Calculated properties

- elementary step *Zn(N(CH3)2) → *Zn + *N(CH3)2 over W(110): harmonic transition-state theory on r2SCAN+rVV10//rev-vdW-DF2 (remark: the same calculation in rev-vdW-DF2 missed its lab check on barriers) log10 of the forward rate constant in s⁻¹ at 200 °C 11.6, log10 of the forward rate constant in s⁻¹ at 300 °C 11.8, log10 of the forward rate constant in s⁻¹ at 400 °C 12.0, log10 of the backward rate constant in site⁻¹ s⁻¹ at 300 °C and unit coverages 7.2
- reaction Mo(N(CH3)2)4* → Mo(N(CH3)2)3* + N(CH3)2* on Si-terminated tetragonal MoSi2(112) precovered with 15.7 Si per nm², surface cell area 1.65 nm²: harmonic transition-state theory on rev-vdW-DF2 (remark: this method missed its lab check on clean surfaces' barriers; the surface itself rearranges; the layer rearranges into a lower form than its reference; an adsorbed state may be short-lived; the barrier may be too high, as the path starts above the reactants' lowest state; the search may have missed a lower arrangement of the layer; the layer is metastable) log10 of the forward rate constant in s⁻¹ at 200 °C 6.4, log10 of the forward rate constant in s⁻¹ at 300 °C 7.6, log10 of the forward rate constant in s⁻¹ at 400 °C 8.5
- reaction Ti(CH3CH(CH3)O)2(NH3)* → Ti(CH3CH(CH3)O)2(NH2)* + H* on N/Ti-terminated TiN(100): harmonic transition-state theory on optB88-vdW//rev-vdW-DF2 (remark: the same calculation in rev-vdW-DF2 missed its lab check on barriers; the barrier may be too low, as DFT didn't follow the whole path) log10 of the forward rate constant in s⁻¹ at 200 °C 8.7, log10 of the forward rate constant in s⁻¹ at 300 °C 9.3, log10 of the forward rate constant in s⁻¹ at 400 °C 9.7, log10 of the backward rate constant in site⁻¹ s⁻¹ at 300 °C and unit coverages 5.4
- reaction cyclo[CH(SiH2)CHCHCHCH]* → (Cp)* + SiH2* on Sc/Si-terminated ScSi(010) (axes c < a < b): harmonic transition-state theory on optB88-vdW//rev-vdW-DF2 (remark: the same calculation in rev-vdW-DF2 missed its lab check on barriers; the program warned about an electronic state) log10 of the forward rate constant in s⁻¹ at 200 °C 10.1, log10 of the forward rate constant in s⁻¹ at 300 °C 10.6, log10 of the forward rate constant in s⁻¹ at 400 °C 11.0, log10 of the backward rate constant in site⁻¹ s⁻¹ at 300 °C and unit coverages 3.0
- dissociation of adsorbed Al(Me-amd)(CH3) into adsorbed Al(CH3) and adsorbed Me-amd on the Al/Rh-terminated (110) surface of RhAl, Me-amd: N,N'-dimethylacetamidinate: harmonic transition-state theory on rev-vdW-DF2 (remark: this method missed its lab check on barriers) log10 of the forward rate constant in s⁻¹ at 200 °C 7.9, log10 of the forward rate constant in s⁻¹ at 300 °C 8.6, log10 of the forward rate constant in s⁻¹ at 400 °C 9.0, log10 of the backward rate constant in site⁻¹ s⁻¹ at 300 °C and unit coverages 9.6
- reaction MoO(OH)* + H* → MoO* + H2O* on the Mo(110) surface: harmonic transition-state theory on rev-vdW-DF2 (remark: this method missed its lab check on barriers; the saddle is only one stage's, and another may be higher; DFT didn't follow the whole path) log10 k_fwd (s⁻¹ per site, unit coverages) at 200 °C -7.2, log10 k_fwd (s⁻¹ per site, unit coverages) at 300 °C -3.5, log10 k_fwd (s⁻¹ per site, unit coverages) at 400 °C -0.9, log10 of the backward rate constant in site⁻¹ s⁻¹ at 300 °C and unit coverages 10.1
- bond scission of adsorbed SiI3 that gives SiI2* and I* on copper (111): harmonic transition-state theory on r2SCAN+rVV10//rev-vdW-DF2 (remark: the same calculation in rev-vdW-DF2 missed its lab check on barriers; the path may rise further; only an estimate, as no saddle converged; further bonds break past the saddle) log10 of the forward rate constant in s⁻¹ at 200 °C 12.1, log10 of the forward rate constant in s⁻¹ at 300 °C 12.1, log10 of the forward rate constant in s⁻¹ at 400 °C 12.1, log10 of the backward rate constant in site⁻¹ s⁻¹ at 300 °C and unit coverages 7.5
- bond scission of adsorbed CH3CH(CH2)OH that gives CH3C(CH2)OH* and H* on rhodium (111): harmonic transition-state theory on optB88-vdW//rev-vdW-DF2 (remark: the same calculation in rev-vdW-DF2 missed its lab check on barriers) log10 of the forward rate constant in s⁻¹ at 200 °C 7.7, log10 of the forward rate constant in s⁻¹ at 300 °C 8.7, log10 of the forward rate constant in s⁻¹ at 400 °C 9.4, log10 of the backward rate constant in site⁻¹ s⁻¹ at 300 °C and unit coverages 5.6